Calculations on a surface Ni atom (bonded to H, 6 Al and 4 Ni, and to 2 B of the adsorbate; level with the adsorbate-free surface's top heavy atom) beside reacted B2H6 (split into B2H5 (on Al and Ni) and H (on Ni)) on bare NiAl(110) (coverage 1.08 per nm²) with r2SCAN ΔSCF on r2SCAN+rVV10 geometries (remark: its lab check passed, but had no case like this; other products may be lower) yield a Ni 2p3/2 core-level binding energy (CLBE, Fermi-level reference, aligned to one measured peak) of 853.28 eV, a nickel 2p3/2 core-electron binding energy shift (ΔCEBE) from the same level in the substrate of 0.41 eV, a Ni 2p3/2 core-level shift excluding final-state screening, relative to the same line of the substrate of 0.47 eV and a ΔBE_final(Ni 2p3/2) vs. substrate peak of -0.06 eV.